First-principles data

W2Rh3Pt3 (space group Pm) by DFT-r2SCAN -> unscreened plasma energy of free electrons 3.23 eV, least unscreened plasma energy over polarisations 3.00 eV, sunlight absorbed by an opaque piece 38 %, daylight through a 10 nm film 10 %, width of hyperbolic range 0.00 eV, mean interband ε2 from 800 to 2500 nm 48
LiAc2RuO6 (space group C2/m) by DFT-r2SCAN -> energy above hull 0.0 meV/atom, cohesive energy 5.92 eV/atom, density 8.64 g/cm³, formation energy with spin-orbit coupling -2.715 eV/atom
Ti3PtN (space group I4/mcm) by DFT-r2SCAN -> plasma frequency 2.48 eV, rms Fermi velocity 2.73 ×10⁵ m/s, resistivity times mean free path 24.9 ×10⁻¹⁶ Ω m², lowest plasma frequency 1.88 eV, highest plasma frequency 3.38 eV, resistivity times mean free path along best axis 16.1 ×10⁻¹⁶ Ω m²
Co2Cu (space group P-3m1) by DFT-r2SCAN -> energy of formation 0.09 eV/atom